{"formula": "1T-HfTe2", "case": "two-dimensional structure, 1 monolayer", "xc": "DFT-r2SCAN", "E_vac − E_F [eV]": 4.77}
{"formula": "(110) Mg4ZnIn5 surface", "sg": "P4/mmm", "case": "4.5 Å slab", "xc": "DFT-r2SCAN", "remark": "doubtful", "E_vac − E_F [eV]": 3.95}
{"formula": "(100) Ti4NbGa3 surface", "sg": "I4/mcm", "case": "10.1 Å slab", "xc": "DFT-PBEsol", "E_vac − E_F [eV]": 4.11}
{"formula": "ZrPd2Si2", "sg": "Cmc21", "case": "(010) surface, 5.6 Å film", "xc": "DFT-PBEsol", "E_vac − E_F [eV]": 4.27}